First-principles data

When atomic N adsorbed on amorphous Al2O3 with 7.2 OH per nm² (coverage 0.90 per nm²) is calculated with ωB97M-V//r²SCAN+rVV10 (remark: not checked against measurements; one small patch, and a learned potential made the glass; the surface is metastable, as it has a lower form; at best metastable, as a reacted form is lower in r2SCAN+rVV10; a bond of the surface opens), the adsorption energy (negative if bound) is -0.91 eV and the adsorption energy (against half a free N2 molecule) is 4.10 eV.
When benzene adsorbed on α-quartz SiO2(0001) with 9.7 geminal silanols per nm² (0.70 intact molecules per nm²) is calculated with rev-vdW-DF2//r²SCAN+rVV10 (remark: the same calculation in r2SCAN+rVV10 missed its lab check), the adsorption energy (negative if bound) is -0.29 eV.
When AlMe3 on Br-terminated Si(100)-(2×1) with one Br per dimer atom (0.85 intact molecules per nm²) is calculated with ωB97M-V//r²SCAN+rVV10 (remark: not checked against measurements; counts from the monomer, though the vapour can be largely dimers; at best metastable, as a reacted form is lower in r2SCAN+rVV10), the adsorption energy (negative if bound) is -0.48 eV.
We ran ωB97M-V//r²SCAN+rVV10 on C2H6 adsorbed on the hydroxylated (-111) surface of monoclinic HfO2 carrying 2.3 terminal OH, 2.3 bridging OH and 2.3 H2O per nm² (0.76 intact molecules per nm²) (remark: not checked against measurements) and found that its adsorption energy (negative if bound) is -0.40 eV.